compound; symmetry; case; theory; remark; result
tetragonal MgB₂GeN₄; I4̄2m; at 4 GPa; PBEsol; without LO-TO splitting; maximum zone-center phonon frequency (no LO-TO splitting) 938 cm-1
monoclinic Al₃Ti₆C₂N; Cm; +1.2% biaxial strain in the (010) plane; PBEsol; -; volume 13.6 A^3/atom
tetragonal intermetallic ZrNbRu; I4mm; -; r²SCAN+SOC; -; formation energy per atom -0.37 eV/atom
orthorhombic intermetallic ZrPdAl₂; Cmcm; -; PBEsol; -; Debye temperature from elastic constants 429.4 K
monoclinic HgZn₂Se₂Te; Cm; +1.5% shear strain between [100] and [010]; r2SCAN; -; lowest zone-centre optic mode frequency (negative when imaginary) 21.36 cm-1
cubic lithium tantalum telluride (Li₃TaTe₄); P4̄3m; -; PBEsol; -; bulk elastic modulus 8 GPa
LaRu2SiAs; I4mm; at 2 GPa; PET-MAD-S 1.6 (machine-learned potential); -; lowest zone-centre optic mode frequency (negative when imaginary) 101.3 cm-1
monoclinic lead niobium oxide (Pb₂Nb₂O₇); C2/m; -; evGW0@r²SCAN; doubtful: the step to a band edge, which was taken from another method's bands, may not hold here; computed bandgap energy 4.23 eV
triclinic InLi₂RbBr₄Cl₂; P1̄; -; r2SCAN; -; volume 31.2 A^3/atom
trigonal mercury gallium chloride (HgGaCl); P3m1; -; LDA; -; mh* (harmonic average over directions) 0.525 m₀
AlInGa2S4Se2; P1; -; PBEsol; -; computed bandgap energy 0.58 eV
orthorhombic TaAg₃Se₂Te₂; Cmm2; -; PET-OMAD-S (machine-learned potential); -; volume 30.0 A^3/atom